WNi3 (I4/mmm, tetragonal), (100) slab, 8.9 Å film by MEAM (force field) => surface energy σ 2.10 J/m2
Sr2HfPbO6 (P2_1/c, monoclinic), (010) slab, 11.8 Å film by TPSS (remark: doubtful: it includes the strain energy of another functional's geometry) => surface energy σ 1.08 J/m2
Pd3Ni (P6_3/mmc, hexagonal), (0001) slab, 8.8 Å film by LDA (remark: doubtful: it includes the strain energy of another functional's geometry) => surface energy σ 1.93 J/m2
Cd2HgSe2Te (P3m1, trigonal), (11-20) slab, 6.6 Å film by PET-OMAD-S (machine-learned potential) => surface energy σ 0.27 J/m2
VCoNi2Si5 (Imm2), (100) surface, 7.6 Å film by r²SCAN+rVV10 => surface energy σ 2.02 J/m2
RhAl3 (P6_3/mmc, hexagonal), (0001) slab, 7.7 Å film by HSE06 (remark: doubtful: it includes the strain energy of another functional's geometry) => surface energy σ 1.62 J/m2
GaAlN2 (Pca2_1, orthorhombic), (100) slab, 8.2 Å film by MACE-MPA-0 (machine-learned potential) => surface energy σ 1.74 J/m2
In2Al (C2/c), (001) surface, 6.7 Å film by HSE06 (remark: doubtful: it includes the strain energy of another functional's geometry) => surface energy σ 0.51 J/m2
V3Mo (Fm-3m, cubic), (110) slab, 6.4 Å film by PBEsol => surface energy σ 2.87 J/m2
Mg5Se4Te (I-4m2, tetragonal), (100) slab, 8.6 Å film by rVV10 => surface energy σ 0.55 J/m2
TiNbSi (P-62m, hexagonal), (10-10) slab, 17.6 Å film by mBEEF (remark: doubtful: it includes the strain energy of another functional's geometry) => surface energy σ 2.46 J/m2
Pt3Ni (R-3m, rhombohedral), (11-20) slab, 5.4 Å film by PBEsol => surface energy σ 2.41 J/m2
Hf2TaNi (P4/mmm, tetragonal), (110) slab, 6.6 Å film by LDA (remark: doubtful: it includes the strain energy of another functional's geometry) => surface energy σ 2.38 J/m2
Ti4Mo3 (Cm), (010) surface, 7.9 Å film by r²SCAN+SOC (remark: doubtful: it includes the strain energy of another functional's geometry) => surface energy σ 2.47 J/m2
YbFeGe (C2/m, monoclinic), (010) slab, 4.1 Å film by HSE06 (remark: doubtful: it includes the strain energy of another functional's geometry) => surface energy σ 1.00 J/m2
Nb6VPt (I4/mmm), (100) surface, 4.6 Å film by PBEsol => surface energy σ 2.37 J/m2
LaInAl (P-6m2, hexagonal), (11-20) slab, 4.8 Å film by PET-OMat-S (machine-learned potential) => surface energy σ 0.90 J/m2
Ti6C2N (P4_2/mnm, tetragonal), (101) slab, 8.7 Å film by PET-OMAD-S (machine-learned potential) => surface energy σ 2.96 J/m2
Ti4CoGe3 (I4/mcm), (101) surface, 6.6 Å film by HISS (remark: doubtful: it includes the strain energy of another functional's geometry) => surface energy σ 1.99 J/m2
PdNi2Zn3 (P4/mmm, tetragonal), (110) slab, 5.9 Å film by r2SCAN => surface energy σ 1.66 J/m2
HfAgZn (I4mm, tetragonal), (100) slab, 7.6 Å film by r2SCAN => surface energy σ 1.73 J/m2
TiFe2Rh (F-43m, cubic), (110) slab, 4.2 Å film by SCAN+rVV10 (remark: doubtful: it includes the strain energy of another functional's geometry) => surface energy σ 2.52 J/m2
HfZr2SiC4 (P3m1, trigonal), (11-20) slab, 6.9 Å film by PBEsol => surface energy σ 1.62 J/m2
V5Ge (Cmmm), (100) surface, 8.2 Å film by PBEsol => surface energy σ 2.56 J/m2
SrRuGe3 (I4mm, tetragonal), (100) slab, 11.1 Å film by r²SCAN+SOC => surface energy σ 0.94 J/m2
TaNb2As (I-4, tetragonal), (100) slab, 10.3 Å film by PBEsol => surface energy σ 2.40 J/m2
Co4PdNi (P-6m2, hexagonal), (11-20) slab, 5.1 Å film by HSE06 (remark: doubtful: it includes the strain energy of another functional's geometry) => surface energy σ 1.66 J/m2
Ti2Pt2In (P4/mbm, tetragonal), (100) slab, 11.0 Å film by PET-MAD-S 1.6 (machine-learned potential) => surface energy σ 1.98 J/m2
Hf4NbN4 (I4/m, tetragonal), (001) slab, 4.5 Å film by HSE06 (remark: doubtful: it includes the strain energy of another functional's geometry) => surface energy σ 1.80 J/m2
ScNiGa2 (Cmcm, orthorhombic), (001) slab, 6.4 Å film by vdW-DF2 (remark: doubtful: it includes the strain energy of another functional's geometry) => surface energy σ 1.15 J/m2
MgY3Ir2 (P4/mmm), (110) surface, 9.8 Å film by r2SCAN => surface energy σ 1.17 J/m2
PbSbO2I (Cmcm), (100) surface, 11.5 Å film by PBEsol => surface energy σ 0.49 J/m2